DFT results

Q: What does PBEsol give for SiO2: α-quartz with 1 C and 2 H added, in charge state +2, structure 7d1ea8?
A: The energy relative to the starting structure is -4.47 eV.